formula; case; functional; remark; result
gas-phase ligand exchange SiH₂I₂ + Si(CH₃)₃[N(CH₃)₂] ⟶ SiHI₂N(CH₃)₂ + SiH(CH₃)₃; -; transition-state theory with Eckart tunneling on PW6B95-D3(BJ)//ωB97X-D3(BJ); not checked against measurements; "log10 of the high-pressure-limit rate constant (cm³ molecule⁻¹ s⁻¹) at 100 °C -28.8; log10 of the high-pressure-limit rate constant (cm³ molecule⁻¹ s⁻¹) at 200 °C -26.3; log10 of the high-pressure-limit rate constant (cm³ molecule⁻¹ s⁻¹) at 300 °C -24.7; log10 of the high-pressure-limit rate constant (cm³ molecule⁻¹ s⁻¹) at 400 °C -23.5"
ligand redistribution WHF₅(g) + AlH₃(g) → WH₂F₄(g) + AlH₂F(g); -; transition-state theory with Eckart tunneling on CCSD(T)//ωB97X-D3(BJ); "not checked against measurements; in ωB97M-V at 300 °C it's limited by collisions, so only an upper bound; one step's saddle wasn't found in DFT; overstated, as the saddle lies below the reactants; the pair may be trapped as a complex; its basis overbinds saddles with such heavy atoms, so the barrier is probably too low"; "log10 of the high-pressure-limit rate constant (cm³ molecule⁻¹ s⁻¹) at 100 °C -9.4; log10 of the high-pressure-limit rate constant (cm³ molecule⁻¹ s⁻¹) at 200 °C -9.3; log10 of the high-pressure-limit rate constant (cm³ molecule⁻¹ s⁻¹) at 300 °C -9.3; log10 of the high-pressure-limit rate constant (cm³ molecule⁻¹ s⁻¹) at 400 °C -9.2"
formation of Si(N(CH₃)₂)(OCH₃)₃ and SiH₃OCH₃ from Si(OCH₃)₄ and SiH₃N(CH₃)₂ by gas-phase ligand exchange; -; transition-state theory with Eckart tunneling on PW6B95-D3(BJ)//ωB97X-D3(BJ); not checked against measurements; "log10 of the high-pressure-limit rate constant (cm³ molecule⁻¹ s⁻¹) at 100 °C -23.4; log10 of the high-pressure-limit rate constant (cm³ molecule⁻¹ s⁻¹) at 200 °C -22.1; log10 of the high-pressure-limit rate constant (cm³ molecule⁻¹ s⁻¹) at 300 °C -21.2; log10 of the high-pressure-limit rate constant (cm³ molecule⁻¹ s⁻¹) at 400 °C -20.5"
ligand redistribution HfI₄(g) + In(CH₃)₃(g) → Hf(CH₃)I₃(g) + In(CH₃)₂I(g); -; transition-state theory with Eckart tunneling on ωB97M-V//ωB97X-D3(BJ); "not checked against measurements; overstated, as the saddle lies below the reactants"; "log10 of the high-pressure-limit rate constant (cm³ molecule⁻¹ s⁻¹) at 100 °C -13.2; log10 of the high-pressure-limit rate constant (cm³ molecule⁻¹ s⁻¹) at 200 °C -13.7; log10 of the high-pressure-limit rate constant (cm³ molecule⁻¹ s⁻¹) at 300 °C -13.9; log10 of the high-pressure-limit rate constant (cm³ molecule⁻¹ s⁻¹) at 400 °C -14.1"
the gas-phase protolysis SnCl2 + CH3SH → Sn(CH3S)Cl + HCl; -; transition-state theory with Eckart tunneling on r2SCAN-D4//ωB97X-D3(BJ); the same calculation in ωB97M-V missed its lab check on rates; "log10 of the high-pressure-limit rate constant (cm³ molecule⁻¹ s⁻¹) at 100 °C -14.8; log10 of the high-pressure-limit rate constant (cm³ molecule⁻¹ s⁻¹) at 200 °C -14.4; log10 of the high-pressure-limit rate constant (cm³ molecule⁻¹ s⁻¹) at 300 °C -14.3; log10 of the high-pressure-limit rate constant (cm³ molecule⁻¹ s⁻¹) at 400 °C -14.2"
gas-phase ligand exchange MoH2(EtCp)2 + AlH3 → MoH3(EtCp) + AlH2(EtCp); -; transition-state theory with Eckart tunneling on PBE0-D3(BJ)//ωB97X-D3(BJ); "not checked against measurements; in ωB97M-V at 300 °C it's limited by the products' separation, so only an upper bound; needs a change of spin, so may be far slower"; "decadic logarithm of the infinite-pressure rate coefficient in cm³ s⁻¹ molecule⁻¹ for the triplet route at 100 °C -37.3; decadic logarithm of the infinite-pressure rate coefficient in cm³ s⁻¹ molecule⁻¹ for the triplet route at 200 °C -30.3; decadic logarithm of the infinite-pressure rate coefficient in cm³ s⁻¹ molecule⁻¹ for the triplet route at 300 °C -25.8; decadic logarithm of the infinite-pressure rate coefficient in cm³ s⁻¹ molecule⁻¹ for the triplet route at 400 °C -22.6"
reaction of Ti(OH)Cl₃ with H₂O to form Ti(OH)₂Cl₂ and HCl in the gas phase; -; transition-state theory with Eckart tunneling on PBE0-D3(BJ)//ωB97X-D3(BJ); the same calculation in ωB97M-V missed its lab check on rates; "log10 of the high-pressure-limit rate constant (cm³ molecule⁻¹ s⁻¹) at 100 °C -18.7; log10 of the high-pressure-limit rate constant (cm³ molecule⁻¹ s⁻¹) at 200 °C -17.7; log10 of the high-pressure-limit rate constant (cm³ molecule⁻¹ s⁻¹) at 300 °C -17.0; log10 of the high-pressure-limit rate constant (cm³ molecule⁻¹ s⁻¹) at 400 °C -16.5"
gas-phase CH₄ activation by IrCl(CO)₂ through oxidative addition to yield IrH(CH₃)Cl(CO)₂; -; transition-state theory with Eckart tunneling on ωB97M-V//ωB97X-D3(BJ); "this method missed its lab check on rates; may be far slower at low pressure"; "log10 of the high-pressure-limit rate constant (cm³ molecule⁻¹ s⁻¹) at 100 °C -17.6; log10 of the high-pressure-limit rate constant (cm³ molecule⁻¹ s⁻¹) at 200 °C -16.5; log10 of the high-pressure-limit rate constant (cm³ molecule⁻¹ s⁻¹) at 300 °C -15.8; log10 of the high-pressure-limit rate constant (cm³ molecule⁻¹ s⁻¹) at 400 °C -15.3"
formation of W(CH₂)(CH₃)₅ and H₂O from W(CH₃)₆ and OH via gas-phase abstraction; -; transition-state theory with Eckart tunneling on ωB97M-V//ωB97X-D3(BJ); "not checked against measurements; overstated, as the saddle lies below the reactants"; "log10 of the high-pressure-limit rate constant (cm³ molecule⁻¹ s⁻¹) at 100 °C -12.1; log10 of the high-pressure-limit rate constant (cm³ molecule⁻¹ s⁻¹) at 200 °C -12.2; log10 of the high-pressure-limit rate constant (cm³ molecule⁻¹ s⁻¹) at 300 °C -12.2; log10 of the high-pressure-limit rate constant (cm³ molecule⁻¹ s⁻¹) at 400 °C -12.2"
the gas-phase protolysis RuClF4 + HCl → RuCl2F3 + HF; -; transition-state theory with Eckart tunneling on CCSD(T)//ωB97X-D3(BJ); "the same calculation in ωB97M-V missed its lab check on rates; overstated, as the saddle lies below the reactants; its basis overbinds saddles with such heavy atoms, so the barrier is probably too low"; "log10 of the high-pressure-limit rate constant (cm³ molecule⁻¹ s⁻¹) at 100 °C -9.8; log10 of the high-pressure-limit rate constant (cm³ molecule⁻¹ s⁻¹) at 200 °C -10.4; log10 of the high-pressure-limit rate constant (cm³ molecule⁻¹ s⁻¹) at 300 °C -10.9; log10 of the high-pressure-limit rate constant (cm³ molecule⁻¹ s⁻¹) at 400 °C -11.1"
gas-phase protolysis TiCpCl3 + HBr → TiCpBrCl2 + HCl; -; transition-state theory with Eckart tunneling on r2SCAN-D4//ωB97X-D3(BJ); the same calculation in ωB97M-V missed its lab check on rates; "log10 of the high-pressure-limit rate constant (cm³ molecule⁻¹ s⁻¹) at 100 °C -20.9; log10 of the high-pressure-limit rate constant (cm³ molecule⁻¹ s⁻¹) at 200 °C -19.5; log10 of the high-pressure-limit rate constant (cm³ molecule⁻¹ s⁻¹) at 300 °C -18.6; log10 of the high-pressure-limit rate constant (cm³ molecule⁻¹ s⁻¹) at 400 °C -17.9"
abstraction reaction Ni(TMEDA)Cl₂ + F -> Ni(CH₃N(CH₃)CH₂CHN(CH₃)CH₃)Cl₂ + HF (gas phase); tmeda: tetramethylethylenediamine; transition-state theory with Eckart tunneling on ωB97M-V//ωB97X-D3(BJ); "not checked against measurements; in ωB97M-V at 300 °C it's limited by collisions, so only an upper bound; spin-contaminated; part of the path wasn't followed, so the barrier may be higher; overstated, as the saddle lies below the reactants"; "log10 of the high-pressure-limit rate constant (cm³ molecule⁻¹ s⁻¹) at 100 °C -9.3; log10 of the high-pressure-limit rate constant (cm³ molecule⁻¹ s⁻¹) at 200 °C -9.2; log10 of the high-pressure-limit rate constant (cm³ molecule⁻¹ s⁻¹) at 300 °C -9.2; log10 of the high-pressure-limit rate constant (cm³ molecule⁻¹ s⁻¹) at 400 °C -9.2"
reaction of SiHFI₂ with HF to form SiF₂I₂ and H₂ in the gas phase; -; transition-state theory with Eckart tunneling on PBE0-D3(BJ)//ωB97X-D3(BJ); the same calculation in ωB97M-V missed its lab check on rates; "log10 of the high-pressure-limit rate constant (cm³ molecule⁻¹ s⁻¹) at 100 °C -31.1; log10 of the high-pressure-limit rate constant (cm³ molecule⁻¹ s⁻¹) at 200 °C -27.4; log10 of the high-pressure-limit rate constant (cm³ molecule⁻¹ s⁻¹) at 300 °C -24.9; log10 of the high-pressure-limit rate constant (cm³ molecule⁻¹ s⁻¹) at 400 °C -23.2"
insertion reaction RuCl₂(CO)₃ + SiCl₂ → Ru(SiCl₃)Cl(CO)₃ in the gas phase; -; transition-state theory with Eckart tunneling on ωB97M-V//ωB97X-D3(BJ) (ωB97X-V for some structures); "this method missed its lab check on rates; in ωB97M-V at 300 °C it's limited by collisions, so only an upper bound; overstated, as the saddle lies below the reactants; may be far slower at low pressure"; "log10 of the high-pressure-limit rate constant (cm³ molecule⁻¹ s⁻¹) at 100 °C -9.6; log10 of the high-pressure-limit rate constant (cm³ molecule⁻¹ s⁻¹) at 200 °C -9.5; log10 of the high-pressure-limit rate constant (cm³ molecule⁻¹ s⁻¹) at 300 °C -9.5; log10 of the high-pressure-limit rate constant (cm³ molecule⁻¹ s⁻¹) at 400 °C -9.5"
ligand redistribution SnH₂(CH₃)₂(g) + SiH₄(g) → SnH₃(CH₃)(g) + SiH₃CH₃(g); -; transition-state theory with Eckart tunneling on CCSD(T)//ωB97X-D3(BJ); "not checked against measurements; its basis overbinds saddles with such heavy atoms, so the barrier is probably too low"; "log10 of the high-pressure-limit rate constant (cm³ molecule⁻¹ s⁻¹) at 100 °C -51.1; log10 of the high-pressure-limit rate constant (cm³ molecule⁻¹ s⁻¹) at 200 °C -43.1; log10 of the high-pressure-limit rate constant (cm³ molecule⁻¹ s⁻¹) at 300 °C -37.8; log10 of the high-pressure-limit rate constant (cm³ molecule⁻¹ s⁻¹) at 400 °C -34.1"
reaction of RhCl₃ with HBr to form RhBrCl₂ and HCl in the gas phase; -; transition-state theory with Eckart tunneling on CCSD(T)//ωB97X-D3(BJ); "the same calculation in ωB97M-V missed its lab check on rates; a ground state's spin is unsure; overstated, as the saddle lies below the reactants; its basis overbinds saddles with such heavy atoms, so the barrier is probably too low"; "log10 of the high-pressure-limit rate constant (cm³ molecule⁻¹ s⁻¹) at 100 °C -10.5; log10 of the high-pressure-limit rate constant (cm³ molecule⁻¹ s⁻¹) at 200 °C -11.0; log10 of the high-pressure-limit rate constant (cm³ molecule⁻¹ s⁻¹) at 300 °C -11.4; log10 of the high-pressure-limit rate constant (cm³ molecule⁻¹ s⁻¹) at 400 °C -11.5"
protonolysis reaction MoBr₄ + (CH₃)₂NNH₂ → Mo(CH₃N(CH₃)NH)Br₃ + HBr in the gas phase; -; transition-state theory with Eckart tunneling on ωB97M-V//ωB97X-D3(BJ); "this method missed its lab check on rates; overstated, as the saddle lies below the reactants"; "log10 of the high-pressure-limit rate constant (cm³ molecule⁻¹ s⁻¹) at 100 °C -12.7; log10 of the high-pressure-limit rate constant (cm³ molecule⁻¹ s⁻¹) at 200 °C -13.2; log10 of the high-pressure-limit rate constant (cm³ molecule⁻¹ s⁻¹) at 300 °C -13.4; log10 of the high-pressure-limit rate constant (cm³ molecule⁻¹ s⁻¹) at 400 °C -13.6"
gas-phase ligand exchange Ru(MeCp)2 + Al(CH3)3 → Ru(MeCp)(CH3) + Al(MeCp)(CH3)2; -; transition-state theory with Eckart tunneling on PBE0-D3(BJ)//ωB97X-D3(BJ); "not checked against measurements; in ωB97M-V at 300 °C it's limited by the products' separation, so only an upper bound; one step's saddle wasn't found in DFT"; "log10 of the high-pressure-limit rate constant (cm³ molecule⁻¹ s⁻¹) at 100 °C -48.7; log10 of the high-pressure-limit rate constant (cm³ molecule⁻¹ s⁻¹) at 200 °C -39.9; log10 of the high-pressure-limit rate constant (cm³ molecule⁻¹ s⁻¹) at 300 °C -34.1; log10 of the high-pressure-limit rate constant (cm³ molecule⁻¹ s⁻¹) at 400 °C -30.1"
gas-phase CH₃CH₂I activation by Pt(PF₃)₃ through oxidative addition to yield Pt(C₂H₅)I(PF₃)₃; -; transition-state theory with Eckart tunneling on r2SCAN-D4//ωB97X-D3(BJ); "the same calculation in ωB97M-V missed its lab check on rates; may be far slower at low pressure; backside and radical paths weren't searched"; "log10 of the high-pressure-limit rate constant (cm³ molecule⁻¹ s⁻¹) at 100 °C -27.8; log10 of the high-pressure-limit rate constant (cm³ molecule⁻¹ s⁻¹) at 200 °C -25.1; log10 of the high-pressure-limit rate constant (cm³ molecule⁻¹ s⁻¹) at 300 °C -23.4; log10 of the high-pressure-limit rate constant (cm³ molecule⁻¹ s⁻¹) at 400 °C -22.2"
the gas-phase protolysis Ti(NH2)CpCl2 + NH3 → Ti(NH2)2CpCl + HCl; -; transition-state theory with Eckart tunneling on PBE0-D3(BJ)//ωB97X-D3(BJ); the same calculation in ωB97M-V missed its lab check on rates; "log10 of the high-pressure-limit rate constant (cm³ molecule⁻¹ s⁻¹) at 100 °C -22.8; log10 of the high-pressure-limit rate constant (cm³ molecule⁻¹ s⁻¹) at 200 °C -20.6; log10 of the high-pressure-limit rate constant (cm³ molecule⁻¹ s⁻¹) at 300 °C -19.3; log10 of the high-pressure-limit rate constant (cm³ molecule⁻¹ s⁻¹) at 400 °C -18.3"
gas-phase oxidative addition Rh(C2H4)Cp + HF → RhH(C2H4)CpF; -; transition-state theory with Eckart tunneling on ωB97M-V//ωB97X-D3(BJ); "this method missed its lab check on rates; may be far slower at low pressure"; "log10 of the high-pressure-limit rate constant (cm³ molecule⁻¹ s⁻¹) at 100 °C -16.4; log10 of the high-pressure-limit rate constant (cm³ molecule⁻¹ s⁻¹) at 200 °C -15.8; log10 of the high-pressure-limit rate constant (cm³ molecule⁻¹ s⁻¹) at 300 °C -15.3; log10 of the high-pressure-limit rate constant (cm³ molecule⁻¹ s⁻¹) at 400 °C -14.9"
reaction of SiH₂Cl₂ with CH₃SH to form SiHCl₂SCH₃ and H₂ in the gas phase; -; transition-state theory with Eckart tunneling on PW6B95-D3(BJ)//ωB97X-D3(BJ); the same calculation in ωB97M-V missed its lab check on rates; "log10 of the high-pressure-limit rate constant (cm³ molecule⁻¹ s⁻¹) at 100 °C -37.3; log10 of the high-pressure-limit rate constant (cm³ molecule⁻¹ s⁻¹) at 200 °C -32.6; log10 of the high-pressure-limit rate constant (cm³ molecule⁻¹ s⁻¹) at 300 °C -29.4; log10 of the high-pressure-limit rate constant (cm³ molecule⁻¹ s⁻¹) at 400 °C -27.1"
the gas-phase protolysis W(CH3O)Cl4 + CH3OH → W(CH3O)2Cl3 + HCl; -; transition-state theory with Eckart tunneling on r2SCAN-D4//ωB97X-D3(BJ); "the same calculation in ωB97M-V missed its lab check on rates; overstated, as the saddle lies below the reactants; strong spin-orbit coupling is left out"; "log10 of the high-pressure-limit rate constant (cm³ molecule⁻¹ s⁻¹) at 100 °C -11.1; log10 of the high-pressure-limit rate constant (cm³ molecule⁻¹ s⁻¹) at 200 °C -11.9; log10 of the high-pressure-limit rate constant (cm³ molecule⁻¹ s⁻¹) at 300 °C -12.3; log10 of the high-pressure-limit rate constant (cm³ molecule⁻¹ s⁻¹) at 400 °C -12.6"
the gas-phase protolysis Co(Me-amd)2 + N2H4 → Co(Me-amd)(NH2NH) + HMe-amd; HMe-amd: N,N'-dimethylacetamidine, Me-amd: N,N'-dimethylacetamidinate; transition-state theory with Eckart tunneling on r2SCAN-D4//ωB97X-D3(BJ); "the same calculation in ωB97M-V missed its lab check on rates; in ωB97M-V at 300 °C it's limited by the products' separation, so only an upper bound; a ground state's spin is unsure; overstated, as the saddle lies below the reactants"; "log10 of the high-pressure-limit rate constant (cm³ molecule⁻¹ s⁻¹) at 100 °C -16.8; log10 of the high-pressure-limit rate constant (cm³ molecule⁻¹ s⁻¹) at 200 °C -14.7; log10 of the high-pressure-limit rate constant (cm³ molecule⁻¹ s⁻¹) at 300 °C -13.3; log10 of the high-pressure-limit rate constant (cm³ molecule⁻¹ s⁻¹) at 400 °C -12.3"
the gas-phase protolysis Ga(CH3)(OH)2 + H2O → Ga(OH)3 + CH4; -; transition-state theory with Eckart tunneling on PBE0-D3(BJ)//ωB97X-D3(BJ); the same calculation in ωB97M-V missed its lab check on rates; "log10 of the high-pressure-limit rate constant (cm³ molecule⁻¹ s⁻¹) at 100 °C -22.2; log10 of the high-pressure-limit rate constant (cm³ molecule⁻¹ s⁻¹) at 200 °C -20.4; log10 of the high-pressure-limit rate constant (cm³ molecule⁻¹ s⁻¹) at 300 °C -19.2; log10 of the high-pressure-limit rate constant (cm³ molecule⁻¹ s⁻¹) at 400 °C -18.3"
the gas-phase protolysis Al(CH3)(NH2)2 + NH3 → Al(NH2)3 + CH4; -; transition-state theory with Eckart tunneling on ωB97M-V//ωB97X-D3(BJ); this method missed its lab check on rates; "log10 of the high-pressure-limit rate constant (cm³ molecule⁻¹ s⁻¹) at 100 °C -20.2; log10 of the high-pressure-limit rate constant (cm³ molecule⁻¹ s⁻¹) at 200 °C -18.8; log10 of the high-pressure-limit rate constant (cm³ molecule⁻¹ s⁻¹) at 300 °C -17.8; log10 of the high-pressure-limit rate constant (cm³ molecule⁻¹ s⁻¹) at 400 °C -17.1"
ligand redistribution WOF₄(g) + GeH₄(g) → WH(O)F₃(g) + GeH₃F(g); -; transition-state theory with Eckart tunneling on PW6B95-D3(BJ)//ωB97X-D3(BJ); not checked against measurements; "log10 of the high-pressure-limit rate constant (cm³ molecule⁻¹ s⁻¹) at 100 °C -27.9; log10 of the high-pressure-limit rate constant (cm³ molecule⁻¹ s⁻¹) at 200 °C -24.8; log10 of the high-pressure-limit rate constant (cm³ molecule⁻¹ s⁻¹) at 300 °C -22.7; log10 of the high-pressure-limit rate constant (cm³ molecule⁻¹ s⁻¹) at 400 °C -21.2"
the gas-phase oxidative addition Ir(CH2CHCH2)(CO)2 + SiH4 → IrH(CH2CHCH2)(SiH3)(CO)2; -; transition-state theory with Eckart tunneling on PW6B95-D3(BJ)//ωB97X-D3(BJ); "the same calculation in ωB97M-V missed its lab check on rates; overstated, as the saddle lies below the reactants; may be far slower at low pressure"; "log10 of the high-pressure-limit rate constant (cm³ molecule⁻¹ s⁻¹) at 100 °C -13.3; log10 of the high-pressure-limit rate constant (cm³ molecule⁻¹ s⁻¹) at 200 °C -13.2; log10 of the high-pressure-limit rate constant (cm³ molecule⁻¹ s⁻¹) at 300 °C -13.1; log10 of the high-pressure-limit rate constant (cm³ molecule⁻¹ s⁻¹) at 400 °C -12.9"
gas-phase ligand exchange Ni(EtCp)2 + Al(CH3)3 → Ni(EtCp)(CH3) + Al(EtCp)(CH3)2; -; transition-state theory with Eckart tunneling on PBE0-D3(BJ)//ωB97X-D3(BJ); not checked against measurements; "log10 of the high-pressure-limit rate constant (cm³ molecule⁻¹ s⁻¹) at 100 °C -22.9; log10 of the high-pressure-limit rate constant (cm³ molecule⁻¹ s⁻¹) at 200 °C -19.9; log10 of the high-pressure-limit rate constant (cm³ molecule⁻¹ s⁻¹) at 300 °C -18.6; log10 of the high-pressure-limit rate constant (cm³ molecule⁻¹ s⁻¹) at 400 °C -18.1"
gas-phase oxidative addition Ru(cod)(CO)2 + H2O → RuH(cod)(OH)(CO)2; cod: 1,5-cyclooctadiene; transition-state theory with Eckart tunneling on PBE0-D3(BJ)//ωB97X-D3(BJ); "the same calculation in ωB97M-V missed its lab check on rates; may be far slower at low pressure"; "log10 of the high-pressure-limit rate constant (cm³ molecule⁻¹ s⁻¹) at 100 °C -25.7; log10 of the high-pressure-limit rate constant (cm³ molecule⁻¹ s⁻¹) at 200 °C -23.4; log10 of the high-pressure-limit rate constant (cm³ molecule⁻¹ s⁻¹) at 300 °C -21.7; log10 of the high-pressure-limit rate constant (cm³ molecule⁻¹ s⁻¹) at 400 °C -20.6"
reaction of InCl₂I with HI to form InClI₂ and HCl in the gas phase; -; transition-state theory with Eckart tunneling on PW6B95-D3(BJ)//ωB97X-D3(BJ); "the same calculation in ωB97M-V missed its lab check on rates; overstated, as the saddle lies below the reactants"; "log10 of the high-pressure-limit rate constant (cm³ molecule⁻¹ s⁻¹) at 100 °C -11.6; log10 of the high-pressure-limit rate constant (cm³ molecule⁻¹ s⁻¹) at 200 °C -11.9; log10 of the high-pressure-limit rate constant (cm³ molecule⁻¹ s⁻¹) at 300 °C -12.1; log10 of the high-pressure-limit rate constant (cm³ molecule⁻¹ s⁻¹) at 400 °C -12.2"
reaction of Ti(CH₃O)I₃ with CH₃OH to form Ti(CH₃O)₂I₂ and HI in the gas phase; -; transition-state theory with Eckart tunneling on r2SCAN-D4//ωB97X-D3(BJ); the same calculation in ωB97M-V missed its lab check on rates; "log10 of the high-pressure-limit rate constant (cm³ molecule⁻¹ s⁻¹) at 100 °C -14.3; log10 of the high-pressure-limit rate constant (cm³ molecule⁻¹ s⁻¹) at 200 °C -14.2; log10 of the high-pressure-limit rate constant (cm³ molecule⁻¹ s⁻¹) at 300 °C -14.2; log10 of the high-pressure-limit rate constant (cm³ molecule⁻¹ s⁻¹) at 400 °C -14.1"